DFT results

BaW4O12 (Im-3m), P substituting for O, 1 in 24
functional: HSE
D(E) averaged from about 0.4 eV below to about 0.4 eV above E$_{F}$: 0.137 states/eV per atom

NiAu2Sb6 (P-31m), neutral Xe interstitial, 27-atom cell
functional: r2SCAN+SOC
D(E) averaged from about 0.4 eV below to about 0.4 eV above E$_{F}$: 0.418 states/eV per atom

Fe4AlSi3 (P4/mmm), neutral Fe vacancy, 32-atom cell
functional: HSEsol
D(E) averaged from about 0.4 eV below to about 0.4 eV above E$_{F}$: 0.210 states/eV per atom

LaSrSi$_{4}$ (I$\bar{4}$m2)
functional: GGA-PBEsol
D(E) averaged from about 0.4 eV below to about 0.4 eV above E$_{F}$: 0.355 states/eV per atom

GaAl$_{7}$Zn$_{2}$Pd$_{6}$Sr$_{4}$ (I$\bar{4}$2m)
functional: r²SCAN
D(E) averaged from about 0.4 eV below to about 0.4 eV above E$_{F}$: 0.511 states/eV per atom
E$_{mix}$ (ref. Sr$_{2}$Pd$_{3}$ZnGa$_{4}$ and Sr$_{2}$Pd$_{3}$ZnAl$_{4}$, both P$\bar{4}$m2): 6.589 meV atom⁻¹

In$_{3}$Rh$_{2}$Hf$_{3}$ (P$\bar{6}$2m), Ir on the Rh site, 1 in 6
functional: GGA-PBEsol
D(E) averaged from about 0.4 eV below to about 0.4 eV above E$_{F}$: 0.468 states/eV per atom

Pt$_{2}$SnTiSe$_{8}$ (P$\bar{1}$), Sb on the Se site (site 4 of 4), 1 in 16
functional: HSE
D(E) averaged from about 0.4 eV below to about 0.4 eV above E$_{F}$: 0.180 states/eV per atom

Al$_{2}$Zr$_{5}$Sb (Fmmm), neutral missing Al atom, 32-atom cell
functional: LAK
remark: doubtful: the average over energy may be far from the value at the Fermi level itself, and can even change the other way
D(E) averaged from about 0.4 eV below to about 0.4 eV above E$_{F}$: 0.937 states/eV per atom

BaMgCu (P-62m)
functional: mBEEF
D(E) averaged from about 0.4 eV below to about 0.4 eV above E$_{F}$: 0.686 states/eV per atom

PdV$_{2}$ (Fd$\bar{3}$m), neutral interstitial N, 24-atom cell
functional: LDA
D(E) averaged from about 0.4 eV below to about 0.4 eV above E$_{F}$: 0.938 states/eV per atom

Ga$_{2}$Al$_{4}$FeY$_{2}$ (I4/mmm)
functional: WC
D(E) averaged from about 0.4 eV below to about 0.4 eV above E$_{F}$: 0.471 states/eV per atom
spin polarisation near the Fermi level: -34.64 %
largest atomic spin magnetic moment: 1.407 μB

titanium tungsten molybdenum telluride Ti2WMoTe8 (Pmm2), neutral Li interstitial defect, 24-atom cell
functional: r2SCAN+rVV10
D(E) averaged from about 0.4 eV below to about 0.4 eV above E$_{F}$: 0.533 states/eV per atom

Ni$_{2}$HfSi$_{2}$ (I4/mmm)
functional: r²SCAN
D(E) averaged from about 0.4 eV below to about 0.4 eV above E$_{F}$: 0.528 states/eV per atom

AgPdY$_{2}$ (P4/mmm)
functional: r2SCAN+SOC
D(E) averaged from about 0.4 eV below to about 0.4 eV above E$_{F}$: 0.658 states/eV per atom

Ag$_{2}$Au$_{9}$Sr$_{3}$ (C2/m), neutral interstitial B, 28-atom cell
functional: r²SCAN
remark: doubtful
D(E) averaged from about 0.4 eV below to about 0.4 eV above E$_{F}$: 0.308 states/eV per atom

Ga$_{3}$PdSc$_{2}$ (P6$_{3}$/mmc), neutral missing Sc atom, 36-atom cell
functional: GGA-PBEsol
D(E) averaged from about 0.4 eV below to about 0.4 eV above E$_{F}$: 0.719 states/eV per atom